Computed values

Compound, System, Method, Remark, ⁷¹Ga QCC (C_Q) [MHz], Electric field gradient asymmetry parameter
amorphous GaZnO_x (Ga/Zn = 1/2), "Ga atom (bonded to 4 O; 3.43 Å from the defect) at interstitial H (charge -1; as a hydroxyl; nearest metals Ga at 2.4 Å, Ga at 2.6 Å, Zn at 2.6 Å, Zn at 2.8 Å and Zn at 3.0 Å)", r²SCAN, "such values missed their lab check; a learned potential made the glass; metals trap two of the electrons, and in HSE06 such forms are almost never as stable as charge +1", 18.7, 0.73